Task: estimate the DFT-HSE06 result for S on O's site next to a vacancy of Zn in wurtzite ZnO in P63mc (charge -1, spin 1/2, about Cs symmetry, nucleus: Zn with 3 O at 1.95 to 1.96 Å and 1 S at 2.30 Å, 2.3 Å from the atom with the most spin, mean of 2 alike) (remark: this charge is never the stable one).
Answer: quadrupole coupling constant of ⁶⁷Zn 13.3 MHz, EFG asymmetry parameter η 0.61, Voronoi atomic spin population ρ 0.023 electrons, s-orbital spin population in the atom's PAW sphere -0.002 electrons, spin-up minus spin-down p occupation in the atom's PAW sphere 0.004 electrons and d-projected spin magnetization within the atom's PAW sphere 0.011 electrons